compound	symmetry	system	theory	remark	result
sodium calcium phosphide NaCaP	F-43m	-	MS2	doubtful	hole conductivity effective mass (directional harmonic mean) 3.234 m_0
Ga3AlP4	Cm	-	HSE06@PBE	-	theoretical smallest valence-to-conduction band gap at the same k-point 2.238 eV
In2AsPO6	R3m	-	LMBJ	-	CBM effective mass 0.56 m_0
TaTi3O8	R-3	-	HSE06 hybrid DFT	-	formation energy -2.89 eV atom⁻¹
Cs2KAg3O6	C2/m	-	r2SCAN meta-GGA	-	density ρ 5.426 g cm⁻³; mean distance to the closest neighbouring atom 2.264 Å; unit-cell edge length a 10.01 Å; b-axis length 12.12 Å; lattice parameter c 8.422 Å; conventional unit cell angle β 119.8 deg
delta′-Ti2N	-	+2.4% uniaxial deformation along [001]	WC	-	average DOS within approximately ±0.2 eV of the Fermi level 0.405 states/eV per atom; strain energy 6.069 meV atom⁻¹; uniaxial stress σ (positive in tension) 6.552 GPa
Nb3Cr intermetallic	P6_3/mmc	-	r2SCAN meta-GGA	-	volume per atom 16.9 Å³ per atom
CoZr4N5	I4/m	spins ferromagnetic	r2SCAN meta-GGA	-	formation energy -1.58 eV atom⁻¹
HfV8Mo2W intermetallic	P3m1	at a pressure of 5 GPa	r2SCAN meta-GGA	-	average DOS within approximately ±0.4 eV of the Fermi level 0.688 states/eV per atom
manganese molybdenum arsenide MnMoAs2	Pmn2_1	AFM ↑↑↓↓	r2SCAN meta-GGA	-	theoretical bandgap 0.00 eV
SiSn	F-43m	-	r2SCAN meta-GGA	-	hole conductivity effective mass (directional harmonic mean) 0.110 m_0
IrMn intermetallic	P4/mmm	[110], [001] shear strain component = +1.2%	BLYP+SOC	-	magnetic moment per atom 0.00 μB per atom
HfZr4Zn intermetallic	P4/mmm	-	PET-OMat-S (machine-learned potential)	-	arithmetic mean of the Voigt and Reuss shear moduli 39.44 GPa; Hill Young's modulus EH 103.3 GPa; elastic constant C11 138.8 GPa; elastic constant C12 55.75 GPa; elastic constant C13 75.79 GPa; elastic constant C33 122.0 GPa
FeCo2Zn intermetallic	Fm-3m	-	DFT (PBEsol)	-	lowest zone-center optical phonon frequency (negative if imaginary) 219.8 1/cm
calcium antimonide CaSb	P6_3/mmc	+4.5% (0001) biaxial strain, out-of-plane dimension fixed	LAK	-	theoretical bandgap 0.00 eV
FeCo3Ni4 intermetallic	Immm	-	PET-OMat-S (machine-learned potential)	-	lowest zone-center optical phonon frequency (negative if imaginary) 148.4 1/cm
MgCoSn intermetallic	P4/nmm	-	r2SCAN meta-GGA	doubtful	formation energy -0.04 eV atom⁻¹
Fe3Ni5	P4/mmm	at 3 GPa	r2SCAN meta-GGA	-	relative volume variation -1.418 %
Lu2CN2O2	P-3m1	-	r²SCAN0	-	theoretical smallest valence-to-conduction band gap at the same k-point 6.133 eV
ordered Ba0.5Ca0.5Mn2Bi2	Pm	-	DFT (PBEsol)	not the ground state	volume per atom 25.2 Å³ per atom
TiAl3Cu12 intermetallic	Fmm2	-1% uniaxial deformation along [100]	PET-OMAD-S (machine-learned potential)	-	volume per atom 12.0 Å³ per atom
CuC2N3	Cmcm	+2.4% shear strain between [001] and [100]	r²SCAN+D3(BJ)	-	median photon energy of the optical transitions 5.551 eV; strain energy -0.036 meV atom⁻¹; shear stress σs 0.015 GPa
C10H6S2	P-1	-	rVV10	-	formation energy -0.04 eV atom⁻¹
NiAgPd2Au2 intermetallic	P3m1	fixed NiAgPd2In2 cell	WC	-	magnetic moment per atom 0.08 μB per atom
indium tin selenide In2SnSe	Pmn2_1	-	v2-sregTM	-	theoretical bandgap 0.00 eV
HfZrRuCo intermetallic	F-43m	-	PBEsol+DMFT	-	highest long-lived on-site d-electron moment in the paramagnetic (PM) phase 0.645 μB; maximum instantaneous local moment of a d shell 1.521 μB; quasiparticle mass renormalization 1.892
Mo2Co intermetallic	I4/mcm	-1.5% uniaxial deformation along [110]	r2SCAN meta-GGA	-	average DOS within approximately ±0.2 eV of the Fermi level 1.006 states/eV per atom; strain energy 2.659 meV atom⁻¹; uniaxial stress σ (positive in tension) -4.243 GPa
Sc2S2Te	Immm	+3% (001) biaxial strain, out-of-plane dimension fixed	HSE06 hybrid DFT	-	theoretical bandgap 1.90 eV
Ni3AuZn intermetallic	C2/c	-	PET-OMat-S (machine-learned potential)	-	lowest zone-center optical phonon frequency (negative if imaginary) 65.64 1/cm
rubidium indium hydride Rb2InH5	P4/mmm	-	PET-OMAD-S (machine-learned potential)	-	volume per atom 18.9 Å³ per atom
DyNi2Pb	Fm-3m	-	MACE-MPA-0 (machine-learned potential)	without LO-TO splitting	highest Γ-point phonon frequency 133 1/cm
BaNiO2	P3121	spins parallel	HSE06 hybrid DFT	-	magnetic moment per atom 0.50 μB per atom